DFT (PBEsol) run on ordered Ge₀.₅Si₀.₅O₂ (I4₁md), In-on-Ge substitution, site fraction 1/6 finished: lattice parameter a = 6.162 Å, unit-cell edge length c = 5.650 Å, average bond length at the dopant site (6 nearest neighbors) = 2.049 Å, volumetric strain based on volume per atom = 3.522 %
MACE-MPA-0 (machine-learned potential) run on LaPdGa3 (I-4m2), (100) surface, 6.3 Å film finished: surface energy σ = 0.97 J/m^2
SevenNet-l3i5 (machine-learned potential) run on Ca₂NBr (R-3m) finished: atomic volume = 20.8 Å^3/atom
DFT (PBEsol) run on TiCdAg₂O₄ (P-3m1), Ta-on-Ti substitution, site fraction 1/4 (remark: doubtful) finished: N(E) within ~0.4 eV of EF = 0.700 states/eV per atom
DFT-LDA run on Ga₃PtY (I-4m2), neutral Pt on the Ga site (5-fold site), relative to the pure elements, supercell of 25 atoms (remark: doubtful: it includes the strain energy of another functional's geometry) finished: energy of formation = -0.26 eV
SevenNet-0 (machine-learned potential) run on tetragonal CsO₂(100) slab, 11.2 Å thick finished: surface energy σ = 0.16 J/m^2
DFT-LDA run on LaYAl2O6 (R32), Pb substituting for Al, 1 in 8 (remark: doubtful: it includes the strain energy of another functional's geometry) finished: energy of substitution = 9.18 eV
DFT (PBEsol) run on ordered Ga₀.₂Al₀.₈As (Imm2) finished: atomic volume = 22.9 Å^3/atom